We ran r²SCAN on YAl5 (P4/mmm) and found that its volume is 18.9 Å³/atom.